Simulation summary

Task: estimate the PET-OMat-S (machine-learned potential) result for a neutral missing Sc atom (site 2 of 2) in Sc<sub>6</sub>Sb<sub>3</sub>AsSe<sub>2</sub> [C2/m, #12] (36-atom cell, from the pure elements).
Answer: defect formation energy 2.1 eV

Q: What does PET-OMat-S (machine-learned potential) give for Fe<sub>4</sub>V<sub>3</sub>TaP<sub>4</sub> [Pm, #6]?
A: The bulk modulus K is 234 GPa.

Q: What does HISS give for a neutral S vacancy (site 2 of 3) in a sheet of TiSnS3Se (36-atom cell)?
A: The calculated width of the largest electronic gap close to E<sub>F</sub> is 0.491 eV and the calculated energy of the lowest unoccupied state relative to the highest occupied state is 0.000 eV.

Q: What does r²SCAN give for Sn replacing Bi in Sr<sub>4</sub>PBiO [I4mm, #107] (1 in 5)?
A: The unit-cell edge length a is 4.881 Å, the cell length c is 17.36 Å, the mean distance between the dopant and its 9 nearest neighbours is 3.508 Å and the ΔV/V (per-atom volumes) is 0.092 %.

Q: What does r2SCAN0 give for Sc<sub>2</sub>SiGeO<sub>7</sub> [Imma, #74] (remark: doubtful: it includes the strain energy of another functional's geometry)?
A: The mixing energy relative to Sc<sub>2</sub>Si<sub>2</sub>O<sub>7</sub> and Sc<sub>2</sub>Ge<sub>2</sub>O<sub>7</sub> in the Fd-3m structure is 1.854 meV atom⁻¹.

Task: estimate the HSE03 result for a (110)-oriented Al<sub>2</sub>Se<sub>3</sub> surface [Imm2, #44] (18.1 Å film).
Answer: calculated band-gap energy 2.8 eV
In experiments on bulk Al2Se3 (wurtzite, P63mc), the band gap is 3.1 eV (298 K).

Q: What does r2SCAN+D3(BJ) give for Pb replacing In (site 6 of 6) in In<sub>6</sub>Te<sub>2</sub>Se<sub>3</sub>S [P3m1, #156] (1 in 18)?
A: The net μ<sub>spin</sub> per cell is 0.989 Bohr magnetons and the maximum local spin moment is 0.173 Bohr magnetons.

Q: What does PBEsol give for a neutral Cu-on-Al antisite defect (next to 6 Al, 4 Cu and 2 Pt) in Al<sub>3</sub>Cu<sub>2</sub>Pt<sub>3</sub> [P4mm, #99] (32-atom cell, from the pure elements)?
A: The defect formation energy is 0.2 eV.